Simulation summary

* cyclo[C(CHC)CCHCHCH](ads) + O(ads) → cyclo[C(CHC)CCCHCH](ads) + OH(ads) on Ru(0001): optB88-vdW//rev-vdW-DF2 (remark: not checked against measurements) reaction energy for separately adsorbed reactants and products 0.79 eV
* Si$_{28}$B$_6$P$_4$O$_{75}$ glass (a borophosphosilicate with Si, B and P in the atomic proportions 14:3:2), reaction B-O + HCl → B-Cl + H-O of one molecule with one B-O bond, one site chosen for a low-lying TS, bond length 1.37 Å, attacked B neighbors: 3 O, leaving O neighbors: 1 B + 1 Si, B–O–Si angle: 118°: PBE0-D3(BJ) on r²SCAN+rVV10 geometries (remark: the same calculation in r2SCAN+rVV10 missed its lab check on reaction energies; the glass is a bond-switching model; the attacked bond doesn't fully break) reaction energy relative to the gas-phase molecule and the pristine glass (negative = exothermic) 0.38 eV
* loss of one H atom from adsorbed CHNH to the N/Ti-terminated TiN(100) surface, leaving CNH* and H*: optB88-vdW//rev-vdW-DF2 (remark: not checked against measurements) reaction energy for separately adsorbed reactants and products 1.23 eV
* clean W(110), reaction NMe3 → C3H8N* + H* (by C-H scission; NMe3 = trimethylamine), surface cell area 1.13 nm²: optB88-vdW//r²SCAN+rVV10 (remark: not checked against measurements) ΔE$_r$ for forming the adsorbed products from the non-interacting reactants, with the surface annealed -1.91 eV
* reaction RhCp(CO)2* → RhCp(CO)* + CO* on Si-terminated MnP-type RhSi(011) (axes b < a < c): RPBE//rev-vdW-DF2 (remark: this method puts whole depositions too far uphill) reaction energy for separately adsorbed reactants and products -0.66 eV
* α-cristobalite SiO2(101) with 4.9 single silanols per nm², etch step (*O)3Ti(OH) + HF(g) + H2O(g) → (*O)3TiF + H2O(g) + H2O(g) (HF replacing OH, with H2O as the proton's relay; Ti in place of the reacting Si atom), 1.63 nm² cell: HSE06-D3(BJ)//r²SCAN+rVV10 with a ωB97M-V cluster correction (remark: not checked against measurements) energy of reaction for infinitely separated reactants and products -0.41 eV, final-state energy relative to the separated reactants (products still adsorbed) -1.71 eV, total desorption energy of the two gaseous products 1.30 eV
* CuI(ad) + B(ad) → Cu(ad) + BI(ad) on Cu(111): rev-vdW-DF2 (remark: this method puts whole depositions too far uphill) reaction energy for separately adsorbed reactants and products -0.27 eV
* reaction Al(N(CH3)2)2(acac)* → Al(N(CH3)2)2* + acac* on Al-terminated θ-CuAl2(001), acac: acetylacetonate: RPBE//rev-vdW-DF2 (remark: this method puts whole depositions too far uphill; the surface itself rearranges) reaction energy for separately adsorbed reactants and products -0.02 eV
* N(CH$_3$)$_3$* -> CH$_3$N(CH$_2$)CH$_3$* + H* on γ-TiAl(110) with Al termination: RPBE//rev-vdW-DF2 (remark: not checked against measurements) reaction energy for separately adsorbed reactants and products 0.24 eV
* elementary step MoO$_2$(CH$_3$)F* + H* → MoO$_2$F* + CH$_4$* on Mo(110): r²SCAN+rVV10//rev-vdW-DF2 (remark: this method puts whole depositions too far uphill) reaction energy for separately adsorbed reactants and products 0.38 eV
* dissociation of adsorbed CHCHCHCCHCHC into adsorbed CCHCHCCHCHC and H on Rh(211): r²SCAN+rVV10//rev-vdW-DF2 (remark: not checked against measurements; the slab's lower magnetic state isn't used) reaction energy for separately adsorbed reactants and products -0.58 eV
* amorphous Si$_{28}$B$_{24}$N$_{54}$C$_8$H$_{10}$ cell representing SiBCN with 8 at.% H, reaction B-N + H2O → B-OH + H-N of one molecule with one B-N bond, for one representative 1.43 Å B–N bond, attacked B coordinated by 3 N, leaving N by 3 B, at 111° and 123° to the breaking bond: r²SCAN+rVV10 (remark: this method missed its lab check on reaction energies; the glass is a bond-switching model; this glass's gap and easiest reactions may be those of defects; the attacked bond doesn't fully break) reaction energy relative to the gas-phase molecule and the pristine glass (negative = exothermic) 0.23 eV
* dissociation of SiH$_2$N(C(CH$_3$)(NCH$_3$))(CH$_3$)* into SiHN(C(CH$_3$)(NCH$_3$))(CH$_3$)* and H* on Co(0001): rev-vdW-DF2 (remark: not checked against measurements) reaction energy for separately adsorbed reactants and products -0.16 eV
* Si(111), with one H on each top Si atom, etch step (*Si)3SiH + Br2(g) → (*Si)2SiHBr + *SiBr (Br2 breaking the Si-Si back bond), 1.15 nm² cell: HSE06-D3(BJ)//r²SCAN+rVV10 (remark: not checked against measurements; a ligand bridges two atoms, which the equation doesn't show; other bonds change too) reaction energy from the separated reactants to the product 0.19 eV
* NH_ads → H_ads + N_ads on RuAl(100), Al-terminated: rev-vdW-DF2 (remark: not checked against measurements) reaction energy for separately adsorbed reactants and products 0.28 eV
* reaction H2* → 2 H* on Si/Ti-terminated C54-TiSi2(131) (axes a < b < c): RPBE//rev-vdW-DF2 (remark: not checked against measurements) reaction energy for separately adsorbed reactants and products -0.02 eV
* elementary step CHCHCHCHC* + O* → CCHCHCHC* + OH* on Ir(211): r²SCAN+rVV10//rev-vdW-DF2 (remark: not checked against measurements) reaction energy for separately adsorbed reactants and products -0.02 eV
* amorphous Ta2O5 with 4.7 OH per nm², reaction O-H* + HfCp(OMe)3 → O-Hf(OMe)3* + CpH (HfCp(OMe)3 = (cyclopentadienyl)trimethoxohafnium), 1.27 nm² cell: optB88-vdW//r²SCAN+rVV10 (remark: not checked against measurements; one patch of a glass that a learned potential made; the slab has a lower form) reaction energy before product desorption, relative to the separated reactants -1.89 eV, reaction energy including product desorption, relative to the separated reactants -1.39 eV, energy of desorption of the volatile product 0.51 eV
* reaction Hf(HN(CH$_3$)$_2$)(NH$_2$)* → Hf(NH$_2$)* + HN(CH$_3$)$_2$* on Hf/N-terminated HfN(100): rev-vdW-DF2 (remark: this method puts whole depositions too far uphill; the program warned about an electronic state) reaction energy for separately adsorbed reactants and products 0.11 eV
* loss of one H atom from adsorbed CH$_3$C(NH)NH$_2$ to the Al/Co-terminated CoAl(110) surface, leaving CH$_3$C(N)NH$_2$* and H*: RPBE//rev-vdW-DF2 (remark: not checked against measurements) reaction energy for separately adsorbed reactants and products -0.81 eV
* a-Si$_3$N$_4$ with an areal density of 4.3 per nm² for NH$_2$ and 4.3 per nm² for NH, reaction N-H* + Ru(EtCp)2 → N-Ru(EtCp)* + EtCpH (Ru(EtCp)2 = bis(ethylcyclopentadienyl)ruthenium) at a full inhibitor layer of butanoic acid (bound by nPrCOOH + NH2* → C4H7O2* + NH3; 4.3 per nm²), less one molecule per cell,, surface cell area 1.16 nm²: optB88-vdW//r²SCAN+rVV10 (remark: not checked against measurements; its edge-sharing tetrahedra may be unusually reactive; one patch of a glass that a learned potential made; the separated products may be too high; the slab has a lower form) reaction energy including product desorption, relative to the separated reactants 2.06 eV
* reaction H2O* + O* → 2 OH* on N-terminated ε-TaN(10-11): rev-vdW-DF2 (remark: not checked against measurements) reaction energy for separately adsorbed reactants and products -0.72 eV
* the reaction Al(CH3)2BrCl* → Al(CH3)2Br* + Cl* on Al-terminated Al3Ta(110): rev-vdW-DF2 (remark: this method puts whole depositions too far uphill) reaction energy for separately adsorbed reactants and products -0.22 eV
* hydroxylated monoclinic ZrO2(-111), with 4.5 bridging OH per nm², reaction OH* + CF3COOH → O2CCF3* + H2O (surface group's replacement), 1.33 nm² cell: ωB97M-V//r²SCAN+rVV10 (remark: not checked against measurements) reaction energy at the most stable site found, from separated reactants to separated products -1.37 eV